Computed values

When hexagonal HfMoN₂ [P-6m2] is calculated with DFT-LDA, the density of states within about 0.2 eV of the Fermi level is 0.291 states/eV per atom and the mean Fermi velocity is 2.381 10⁵ m/s.

We ran SevenNet-l3i5 (machine-learned potential) on cubic Ag₃Pt [Pm-3m] and found that its energy of formation is 0.0 eV/atom.

When a neutral Se-on-S antisite (site 1 of 3) in a sheet of HfSSe (27-atom cell) is calculated with r²SCAN, the ionization energy is 5.9 eV.

When rhombohedral GaBSb₂ [R3m] is calculated with r²SCAN (remark: doubtful), the density of states within about 0.2 eV of the Fermi level is 0.024 states/eV per atom.

Experimentally, BaMoO4 (I41/a) has a formation enthalpy of -2.67 eV/atom (298 K). We ran WC on scheelite-type BaMoO₄ (remark: doubtful: it includes the strain energy of another functional's geometry) and found that its energy of formation is -2.6 eV/atom.

When monoclinic InGa₃As₃Sb [Cm] is calculated with MACE-MPA-0 (machine-learned potential), the elastic Debye temperature is 242.8 K.

When monoclinic SnSi₂Ge₃C₆ [Cm] is calculated with WC (remark: doubtful: it includes the strain energy of another functional's geometry), the energy of mixing from SnSi5C6 and SnGe5C6 in the Cm structure is 7.983 meV/atom.

We ran PET-OMat-S (machine-learned potential) on neutral As on the Sb site (As(Sb)) in trigonal In₃As₂Sb [P3m1] (24-atom supercell, elemental reference states) and found that its defect formation energy is -0.3 eV.